DFT results

Compound; Space group; Case; Functional; Remark; Electron band mass [m₀]
TaNbN2; C2; -1.2% uniaxial strain along [100]; revTPSS; doubtful; 0.47